Q: What does EV93 give for AlCoLa2O6 (R-3)?
A: The hole effective mass (harmonic mean over directions) is 3.548 m₀.

Q: What does DFT-r2SCAN give for SnTl2FCl5 (I4mm)?
A: The hole effective mass (harmonic mean over directions) is 0.837 m₀.

Q: What does rVV10 give for a two-dimensional crystal of SbSeCl (P21/m) (1 layer)?
A: The hole effective mass (harmonic mean over directions) is 0.863 m₀.

Task: estimate the DFT (LDA) result for a two-dimensional crystal of Sn2O3 (R-3) (2 layers).
Answer: hole effective mass (harmonic mean over directions) 2.386 m₀